the reaction SiH3CH3* → CH3* + SiH3* on Si-terminated TaSi2(10-12) precovered with 7.9 Br per nm², 1.53 nm² cell / RPBE//rev-vdW-DF2 (remark: the layer has a lower arrangement that the search missed; the surface itself rearranges; the layer rearranges into a higher form than its reference, and a lower one may exist; may include a further rebuilding of the surface; the clean surface's value is doubtful) / ΔEa,app (covered − clean), with gas-phase reference states 3.94 eV